Calculated properties

zinc-blende GaP [F-43m], Si on Ga's site next to Si on Ga's site, charge +1, spin 1/2, about C2v symmetry, nucleus: Ga with 4 P at 2.36 to 2.37 Å, 6.69 Å from the atom with the most spin, mean of 2 alike by HSE06 hybrid DFT (remark: the isotropic part lacks core polarization) → gallium-69 contact hyperfine constant 8.54 MHz, ⁶⁹Ga anisotropic hyperfine parameter b (A∥ = a + 2b) 0.19 MHz
Si, C-S pair (C_Si–S_Si), net spin 1 μB at charge +1 and 0 μB at charge 0 by r2SCAN meta-GGA (remark: such values missed their lab check) → spectral width of the emission at T = 0 K (e⁻ capture, initial q = +1) 0.13 eV
hydroxylated (101) face of α-cristobalite SiO₂ with 4.9 OH nm⁻² present as single silanols, band of the O-H stretch of hydrogen-bonded OH bonded to Si (the higher in wavenumber of 2 such; one mode per cell) at the reacting site before the step In-O-H* + HfCl4 → In-O-HfCl3* + HCl (earlier: InMe3 binds at O-H and loses Me as CH4, then H2O replaces the grafted group's Me with OH, releasing CH4 (twice)), 1.6 nm² cell by r²SCAN+rVV10 (remark: such values missed their lab check in r2SCAN+rVV10) → ω_harm 3399 1/cm, harmonic wavenumber with deuterium substituted for hydrogen 2482 1/cm
a single Ag adatom on Al(111) under 1.5% of biaxial tension by r²SCAN+rVV10 → exchange-reaction energy with a surface atom 0.348 eV
rhombohedral AlLaO₃, interstitial Zn atom (Znᵢ), in the growth that favours it most, with chemical potentials relative to the elements of 0 eV for Zn by r²SCAN with HSE06 band edges (remark: a lower state may be missing; not checked against measurements) → defect formation energy ΔHD,q (q = +2, EF = EV) 0.30 eV, defect formation energy ΔHD,q (q = +1, EF = EV) 4.60 eV, defect formation energy ΔHD,q (q = 0, EF = EV) 9.38 eV, defect formation energy ΔHD,q (q = -1, EF = EV) 14.34 eV, formation energy (EF = Eg/2) 5.62 eV
a free-standing (-111) film of 6 cation layers cut from monoclinic (P21/c) ZrO2, with 2 H2O taken up on each face, doped with 2 Al for Zr and 1 O vacancy per 44 Å² cell, dopants in the outermost cation layer by LDA on r²SCAN+rVV10 geometries (remark: not checked against measurements; includes a lasting rearrangement of the host) → E_sol (α-Al2O3 and m-ZrO₂ references) 0.459 eV per Al
elementary step SiH₃Cl* → SiH₂Cl* + H* on CoSi₂(111) (Si termination) with N,N'-diisopropylacetamidinate pre-adsorbed at 1.3 per nm², 1.49 nm² cell, iPr-amd: N,N'-diisopropylacetamidinate by optB88-vdW//rev-vdW-DF2 (remark: not checked against measurements) → reaction energy relative to isolated adsorbed species, without coadsorbate interactions -0.74 eV
hafnon (HfSiO₄), Sn substitutional on Hf (Sn_Hf), net spin 0 μB at charge 0 and 1 μB at charge -1 by HISS (remark: one charge is never the lowest (negative U); such values missed their lab check) → free-to-bound emission linewidth at 0 K (hole capture in charge state -1) 0.68 eV
reaction Al(CH3)* → Al* + CH3* on Al-terminated Al3Ti(110) precovered with 10.7 C per nm², 1.4 nm² cell by rev-vdW-DF2 (remark: this method missed its lab check on clean surfaces' barriers; the surface itself rearranges; the layer has a lower arrangement that the search missed; the saddle has no imaginary mode on a rigid slab; may include a further rebuilding of the surface) → energy barrier for the surface reaction from the adsorbed initial state 0.66 eV
luzonite Ga₀.₇₅Al₀.₂₅As, Pd substitutional on Ga (Pd_Ga), an ordered alloy by r²SCAN with HSE06 band edges (remark: less sure for a partly filled d or f shell) → donor level (+1/0) above Ev 0.33 eV, donor level (+1/0) below Ec 1.34 eV, acceptor level (0/−1) above Ev 0.69 eV, acceptor level (0/−1) below Ec 0.98 eV
amorphous gallium zinc oxide with an atomic Ga:Zn ratio of 1:2, O atom (bonded to 3 Zn; 3.93 Å from the defect) at interstitial H (charge -1; as a hydroxyl; nearest metals Zn at 2.3 Å, Zn at 2.4 Å, Zn at 2.4 Å, Zn at 2.7 Å and Ga at 2.9 Å) by HSE06 on r²SCAN geometries (remark: such values missed their lab check; a learned potential made the glass; it may ionize in a larger cell; metals trap two of the electrons, and in HSE06 such forms are almost never as stable as charge +1; includes a lasting rearrangement of the glass) → oxygen-17 quadrupolar coupling C_Q 2.01 MHz
TaAl₃ [#139], N-vacancy pair (Nᵢ–V_Al), vacancy on the 2b Al site, D022 structure by r²SCAN + defect scattering theory (remark: not checked against measurements; only the initial slope, as a whole at.% may add far less; may not be converged with the cell's size; spin-orbit coupling would change it) → average residual resistivity per at.% over crystal directions, dilute limit 54.3 μΩ cm per at.%, specific residual resistivity along the a axis (dilute limit) 59.3 μΩ cm per at.%, dilute-limit defect resistivity per at.% for current along c 44.2 μΩ cm per at.%
AlN(0001) with its top Al layer fully capped by OH and H₂O in a 3:1 ratio, C atom (bonded to 3 H and N; one of 8 alike) of intact adsorbed Hf(NMe2)4, coverage 1.00 per nm² by r²SCAN ΔSCF on r²SCAN+rVV10 geometries (remark: not checked against measurements; the slab has an unscreened polarization field; the surface is metastable, as it has a lower form; at best metastable, as a reacted form is lower) → C 1s CLS referenced to C bonded to 3 H and N in free Hf(NMe2)4, average of 8 like atoms -0.64 eV, initial-state part of the C 1s shift relative to C bonded to 3 H and N in gaseous Hf(NMe2)4, a mean over 8 such atoms 0.31 eV, screening contribution to the C 1s CLS relative to gas-phase TDMAHf (C bonded to 3 H and N, averaged over 8 such atoms) -0.95 eV
Hf [P63/mmc], Mo migration by the vacancy mechanism, on Hf's site, paired with a vacancy of Hf by optB86b-vdW on r²SCAN geometries (remark: the same calculation in r2SCAN missed its lab check on differences between solutes) → Ea for diffusion, equilibrium cv 2.81 eV, Ea for diffusion at constant cv 0.49 eV
interstitial H in amorphous In-Sn oxide (In:Sn = 1:1), charge +1, as a hydroxyl whose O is bonded to In at 2.12 Å, In at 2.25 Å, with the next O 2.28 Å from H by r2SCAN meta-GGA (remark: a learned potential made the glass; this method's wavenumbers just missed their lab check) → harmonic vibrational frequency of the O-H stretch 3646 1/cm, O–H bond distance 0.971 Å, Bader charge of the hydrogen atom 0.58 e
bare Mo(110), reaction Hf(NMe2)4 → Hf(NMe2)3* + NMe2* (dissociative adsorption), 1.12 nm² cell by rev-vdW-DF2//r²SCAN+rVV10 (remark: r2SCAN+rVV10 missed its lab check on barriers; a higher saddle may lie on the way; the saddle covers only a later part of the step; the saddle covers only part of the step) → Ea,rev 0.63 eV
SiH(NMe2)3 adsorbed on bare MgO(100), coverage 0.71 per nm², intact by ωB97M-V//r²SCAN+rVV10 (remark: not checked against measurements) → E_ads (negative for stable adsorption) -0.99 eV
gaseous BH2(iPr), name: isopropylborane by binary-encounter-Bethe (BEB) theory on G0W0 levels//ωB97X-D3(BJ) (remark: not checked against measurements) → total cross section for ionization by electron impact at 100 eV 11.3 Å², total cross section for ionization by electron impact at 200 eV 8.77 Å², total cross section for ionization by electron impact at 500 eV 5.06 Å², total cross section for ionization by electron impact at 1000 eV 3.05 Å²
ordered Hf₀.₅Zr₀.₅O₂ [#7], Ta-vacancy pair (Ta_Hf–V_O), polar orthorhombic phase, Hf and Zr in alternate (001) planes, charge +3, on the O site with 2 Hf at 2.13 to 2.25 Å and 2 Zr at 2.13 to 2.26 Å, atom: O with 1 Ta at 1.90 Å, 1 Hf at 2.28 Å and 1 Zr at 2.28 Å, 1.9 Å from the defect by PBEsol ΔSCF on r²SCAN geometries (remark: such values missed their lab check) → O 1s binding energy shift with respect to the corresponding site in the pristine bulk 0.99 eV, O 1s core-level binding energy shift relative to the average over O sites in the perfect crystal 0.77 eV
single hydrogen atom on a pristine suspended single-layer 1H-WS₂ membrane, where it lands by r²SCAN+rVV10 → ω_max of the guest (harmonic, fixed sheet) 1926 1/cm, harmonic frequency of the adsorbate's 2nd highest mode (frozen substrate) 664 1/cm, wavenumber of the guest's 3rd highest vibration in the harmonic approximation (sheet immobilized) 598 1/cm
wurtzite GaN [P63mc], Cd on Ga's site next to Sn on Ga's site, charge +1, spin 1/2, about Cs symmetry, nucleus: Ga with 4 N at 1.93 to 1.95 Å, 1.95 Å from the atom with the most spin by HSE06 hybrid DFT → ⁶⁹Ga quadrupole coupling constant 14.6 MHz, EFG asymmetry (Vxx − Vyy)/Vzz 0.00, local spin population from Voronoi analysis -0.006 electrons, atomic s spin population ρs (PAW sphere) -0.005 electrons, p-orbital spin population in the atom's PAW sphere -0.009 electrons, d-orbital spin population in the atom's PAW sphere 0.008 electrons
polar Pca2₁ phase of ZrO₂ with 12.5 cat.% Sc and compensating vacancies on 3.12% of O sites, clamped to the polar phase's (001) plane at +2% biaxial strain, in its own lowest orientation, one quasi-random Zr28Sc4O62 cell by HSE06 on r²SCAN+rVV10 geometries (remark: not checked against measurements; the polar phase is strongly distorted) → energy above the polar Pca2_1 film -14.0 meV per formula unit
NH-terminated TiN(111) (1 ML of NH on the sites of the next N layer), Si atom (in ClH2Si; bonded to 2 H and Cl, and to N of the surface) of the adsorbed product of the step N-H* + SiH2Cl2 → N-SiH2Cl* + HCl, coverage 1.08 per nm² by PBEsol ΔSCF on r²SCAN+rVV10 geometries (remark: not checked against measurements; an idealized termination; the product may have lower forms) → Si 2p3/2 CLS (reference: Si bonded to 2 H and 2 Cl in SiH₂Cl₂ gas, adsorbate-free surface WF added) -4.68 eV
Al₇BN₈ [#8], Cd substitutional on B (Cd_B), an ordered alloy by r2SCAN meta-GGA → r_min(Cd–N), charge state q = 0 2.18 Å, Cd dopant offset from the lattice site at q = 0 0.14 Å, r_min(Cd–N), charge state q = -1 2.20 Å, Cd dopant offset from the lattice site at q = -1 0.09 Å
initially bare InP(110), after adsorbing 2.0 O per nm², reaction H2O(g) → O(surface) + H2(g), 1.47 nm² cell by rev-vdW-DF2//r²SCAN+rVV10 (remark: r2SCAN+rVV10 missed its lab check on metals; a rebuilt layer, which a real surface needn't reach) → coverage-averaged reaction energy, 0 → this coverage -0.37 eV
addition reaction RuOF₄ + HI → Ru(OH)F₄I in the gas phase by transition-state theory with Eckart tunneling on PW6B95-D3(BJ)//ωB97X-D3(BJ) (remark: not checked against measurements; spin-contaminated; needs a change of spin, so may be far slower; may be far slower at low pressure; a path in another spin may be far faster) → log10 of the high-pressure-limit rate constant (cm³ molecule⁻¹ s⁻¹) for the singlet pathway at 100 °C -28.8, log10 of the high-pressure-limit rate constant (cm³ molecule⁻¹ s⁻¹) for the singlet pathway at 200 °C -25.6, log10 of the high-pressure-limit rate constant (cm³ molecule⁻¹ s⁻¹) for the singlet pathway at 300 °C -23.4, log10 of the high-pressure-limit rate constant (cm³ molecule⁻¹ s⁻¹) for the singlet pathway at 400 °C -21.8
bare monoclinic ZrO2(-111), C atom (bonded to 3 H and C; one of 4 alike) of intact adsorbed SiH2(NEt2)2, coverage 0.75 per nm² by PBEsol ΔSCF on r²SCAN+rVV10 geometries (remark: its lab check passed, but had no case like this) → C 1s binding energy (referenced to the vacuum level of the adsorbate-free surface, calibrated to one measured line) 289.74 eV
TaC [Fm-3m], free-standing 0.43 nm diameter [111] nanowire, 10 atoms per repeat, as Ta5C5 by PBEsol on rescaled r²SCAN geometries (remark: partly reconstructed from the ideal cut; run without spin, though it may be magnetic) → density of states at the Fermi level 0.312 states/(eV atom)
C₂H₆(a) → C₂H₅(a) + H(a) on the Al-terminated (101̄1) face of Ni₂Al₃ by RPBE//rev-vdW-DF2 → energy barrier for the surface reaction from the adsorbed initial state 1.25 eV, Ea,app (from the gas-phase reactant) 1.34 eV
substitutional Ti on a Mo site at the tetragonal MoSi₂(110)/bcc Ta(110) coincidence interface, one solute atom per 1.06 nm², matched at 3:7 surface cells, rotated by 24.7°, Ta strained by 1.4% and -3.1% by r2SCAN meta-GGA (remark: not checked against measurements; an idealized interface, with no sites tried inside the Ta; the conductor would break within itself first) → substitutional-solute segregation energy to the MoSi₂ fracture surface from bulk MoSi₂ (negative for favorable segregation) -0.86 eV
4H-SiC, Ti-N pair (Ti_Si–Nᵢ), 4H polytype, charge 0, spin 1/2, on the quasi-cubic site of Si, about Cs symmetry, nucleus: C with 4 Si at 1.85 to 1.90 Å, 3.93 Å from the atom with the most spin, mean of 2 alike by HSE06 hybrid DFT → ¹³C hyperfine A-tensor eigenvalue closest to zero 9.95 MHz, intermediate-magnitude principal value of the ¹³C hyperfine tensor 10.0 MHz, ¹³C hyperfine principal value Azz (largest in magnitude) 18.0 MHz, core-polarization contribution to the ¹³C isotropic hyperfine coupling constant -2.41 MHz
quartz-type GeO₂, Al-Si pair (Al_Ge–Si_Ge), charge -1, C1 symmetry, local vibrational mode: the 3rd highest of 11 by r2SCAN meta-GGA (remark: its lab check passed, but had no case like this; may lie within the host's longitudinal optical band) → harmonic vibrational wavenumber 998 1/cm